HSE06 with spin–orbit coupling run on Se2W (space group P-6m2) finished: a-axis Seebeck coefficient αa (undoped, T = 600 K) = -25 μV/K, a-axis Seebeck coefficient αa (undoped, T = 900 K) = 10 μV/K, intrinsic Seebeck coefficient along the c axis at 600 K = -656 μV/K
r2SCAN with spin–orbit coupling run on Al5Mo (space group P6322) (remark: The undoped crystal's own electrons and holes change the coefficient by 10 μV/K or more up to 10²¹ per cm³ at 300 K, up to 10²¹ at 600 K and up to 10²¹ at 900 K, and the second set's often at heavier doping and lower temperature too. Those values, of which some even have their sign reversed, hang on the overlap, and on giving electrons and holes the same relaxation time. HSE06 gives these bands no gap) finished: intrinsic Seebeck coefficient along the c axis at room temperature = -5 μV/K
HSE06 with spin–orbit coupling run on S2SnSr (space group P21/c) finished: Seebeck coefficient at zero doping and T = 900 K = -48 μV/K
HSE06 with spin–orbit coupling run on ScSe3Sn (space group Cmc21) finished: Seebeck coefficient at zero doping and T = 600 K = 4 μV/K
r2SCAN with spin–orbit coupling run on B2Ru5Ta3 (space group P4/mbm) (remark: The undoped crystal's own electrons and holes change the coefficient by 10 μV/K or more up to 10²¹ per cm³ at 300 K, up to 10²¹ at 600 K and up to 10²¹ at 900 K, and the second set's often at heavier doping and lower temperature too. Those values, of which some even have their sign reversed, hang on the overlap, and on giving electrons and holes the same relaxation time. r2SCAN can close a real gap. HSE06 gives these bands no gap) finished: intrinsic Seebeck coefficient along the c axis at room temperature = -5 μV/K
HSE06 with spin–orbit coupling run on BaHfS3 (space group Pnma) finished: a-axis Seebeck coefficient αa (undoped, T = 900 K) = -776 μV/K, undoped thermopower at 900 K with ∇T along b = -836 μV/K, intrinsic Seebeck coefficient along the c axis at 900 K = -769 μV/K
HSE06 with spin–orbit coupling run on AgBaSScSe2 (space group Cmcm) finished: undoped thermopower at 900 K with ∇T along b = 63 μV/K
r2SCAN with spin–orbit coupling run on O3W (space group Pbcm) finished: a-axis Seebeck coefficient αa (undoped, T = 900 K) = 83 μV/K
HSE06 with spin–orbit coupling run on Ag3S2Se2V (space group Cmm2) (remark: The electrons are so heavy that they may hop rather than move in bands, which the calculation assumes) finished: a-axis Seebeck coefficient αa (undoped, T = 900 K) = 790 μV/K, undoped thermopower at 900 K with ∇T along b = 812 μV/K, intrinsic Seebeck coefficient along the c axis at 900 K = 797 μV/K
r2SCAN with spin–orbit coupling run on ordered Bi2Te1.5S1.5 (space group R3m) (remark: The undoped crystal's own electrons and holes change the coefficient by 10 μV/K or more up to 10¹⁹ per cm³ at 300 K, up to 10²⁰ at 600 K and up to 10²⁰ at 900 K, and the second set's often at heavier doping and lower temperature too. Those values, of which some even have their sign reversed, hang on the gap, and on giving electrons and holes the same relaxation time. r2SCAN usually makes a gap too narrow. HSE06 gives these bands a gap of 0.03 eV) finished: Seebeck coefficient at zero doping and T = 600 K = 10 μV/K, Seebeck coefficient at zero doping and T = 900 K = -5 μV/K
HSE06 with spin–orbit coupling run on OSb2Sr2Zn2 (space group P63/mmc) finished: intrinsic Seebeck coefficient along the c axis at 600 K = -408 μV/K
r2SCAN with spin–orbit coupling run on AsK3 (space group P63/mmc) (remark: The undoped crystal's own electrons and holes change the coefficient by 10 μV/K or more up to 10¹⁹ per cm³ at 600 K and up to 10²⁰ at 900 K, and the second set's often at heavier doping and lower temperature too. Those values, of which some even have their sign reversed, hang on the gap, and on giving electrons and holes the same relaxation time. r2SCAN usually makes a gap too narrow. HSE06 gives these bands a gap of 0.71 eV; The holes are so heavy that they may hop rather than move in bands, which the calculation assumes) finished: a-axis Seebeck coefficient αa (undoped, T = 300 K) = -749 μV/K, intrinsic Seebeck coefficient along the c axis at room temperature = -756 μV/K
r2SCAN with spin–orbit coupling run on AlTe (space group P63/mmc) (remark: The undoped crystal's own electrons and holes change the coefficient by 10 μV/K or more up to 10¹⁸ per cm³ at 900 K, and the second set's often at heavier doping and lower temperature too. Those values hang on the gap, and on giving electrons and holes the same relaxation time. r2SCAN usually makes a gap too narrow. HSE06 gives these bands a gap of 1.38 eV) finished: intrinsic Seebeck coefficient along the c axis at 900 K = 383 μV/K
HSE06 with spin–orbit coupling run on Sn4SrTe5 (space group Immm) finished: intrinsic Seebeck coefficient along the c axis at 900 K = 30 μV/K
HSE06 with spin–orbit coupling run on ordered Hg0.5Cd0.5Se (space group P3m1) finished: Seebeck coefficient at zero doping and T = 300 K = -684 μV/K, Seebeck coefficient at zero doping and T = 600 K = -343 μV/K, Seebeck coefficient at zero doping and T = 900 K = -231 μV/K
HSE06 with spin–orbit coupling run on Ca4GeSi (space group R-3m) finished: Seebeck coefficient at zero doping and T = 600 K = -658 μV/K, Seebeck coefficient at zero doping and T = 900 K = -445 μV/K
HSE06 with spin–orbit coupling run on Bi4PbTe7 (space group P-3m1) finished: a-axis Seebeck coefficient αa (undoped, T = 300 K) = -14 μV/K, a-axis Seebeck coefficient αa (undoped, T = 600 K) = -7 μV/K, a-axis Seebeck coefficient αa (undoped, T = 900 K) = -17 μV/K, intrinsic Seebeck coefficient along the c axis at room temperature = 343 μV/K, intrinsic Seebeck coefficient along the c axis at 600 K = 301 μV/K
HSE06 with spin–orbit coupling run on CuP3Sr2Zn2 (space group P63/mmc) finished: intrinsic Seebeck coefficient along the c axis at 600 K = -751 μV/K
r2SCAN with spin–orbit coupling run on perovskite BaS3Zr (remark: The undoped crystal's own electrons and holes change the coefficient by 10 μV/K or more up to 10¹⁸ per cm³ at 900 K, and the second set's often at heavier doping and lower temperature too. Those values hang on the gap, and on giving electrons and holes the same relaxation time. r2SCAN usually makes a gap too narrow. HSE06 gives these bands a gap of 1.75 eV) finished: a-axis Seebeck coefficient αa (undoped, T = 600 K) = -782 μV/K, undoped thermopower at 600 K with ∇T along b = -862 μV/K, intrinsic Seebeck coefficient along the c axis at 600 K = -765 μV/K
r2SCAN with spin–orbit coupling run on P3RhSi3 (space group P21) finished: Seebeck coefficient along the most conductive principal axis at 600 K without doping = -131 μV/K, undoped Seebeck coefficient along the second-best conducting direction at 600 K = -104 μV/K, thermoelectric power of the undoped crystal along its least conducting principal axis at 600 K = -351 μV/K
hybrid DFT (HSE06) run on As4Ca3Ge2 (space group P21/c) finished: Seebeck coefficient at zero doping and T = 600 K = -106 μV/K
HSE06 with spin–orbit coupling run on LaPdP (space group P63/mmc) finished: a-axis Seebeck coefficient αa (undoped, T = 600 K) = -8 μV/K
r2SCAN with spin–orbit coupling run on As2Se3 (space group P-3m1) (remark: The undoped crystal's own electrons and holes change the coefficient by 10 μV/K or more up to 10¹⁸ per cm³ at 600 K and up to 10¹⁹ at 900 K, and the second set's often at heavier doping and lower temperature too. Those values, of which some even have their sign reversed, hang on the gap, and on giving electrons and holes the same relaxation time. r2SCAN usually makes a gap too narrow. HSE06 gives these bands a gap of 0.83 eV) finished: a-axis Seebeck coefficient αa (undoped, T = 300 K) = -622 μV/K, intrinsic Seebeck coefficient along the c axis at room temperature = 349 μV/K
HSE06 with spin–orbit coupling run on Ba3SnP3 (space group P21/c) finished: Seebeck coefficient along the most conductive principal axis at 600 K without doping = 510 μV/K, undoped Seebeck coefficient along the second-best conducting direction at 600 K = 539 μV/K, thermoelectric power of the undoped crystal along its least conducting principal axis at 600 K = -469 μV/K